PBEsol ΔSCF on r2SCAN+rVV10 geometries run on bare a-Al2O3, C atom (bonded to 2 C and O, and to O of the surface) of intact adsorbed acetylacetone (enol), surface concentration Γ = 0.90 nm⁻² (remark: not checked against measurements; one small patch, and a learned potential made the glass; at best metastable, as a reacted form is lower) finished: core-level C 1s binding-energy shift (relative to C bonded to O and 2 C in gaseous Hacac, 1.25, 1.43 and 1.50 Å from its heavy neighbours) = 1.30 eV
PBEsol ΔSCF on r2SCAN+rVV10 geometries run on Ru(0001) (clean surface), C atom (bonded to 3 H and N) of intact adsorbed HNEtMe, surface concentration Γ = 0.99 nm⁻² (remark: not checked against measurements) finished: core-level C 1s binding-energy shift (relative to C bonded to 3 H and N in gaseous HNEtMe, after adding the adsorbate-free surface's work function) = -0.68 eV